| Formula | System | Theory | Remark | Maximum guest harmonic frequency in the rigid-sheet approximation [cm⁻¹] | 2nd highest harmonic vibrational frequency of the guest (sheet fixed) [cm⁻¹] |
|---|---|---|---|---|---|
| one Cl atom on free-standing monolayer h-BN with a four-atom hole (one B and its three neighbours) | at the transition state for permeation | r2SCAN+rVV10 | bonds of the sheet break open | 474 | 375 |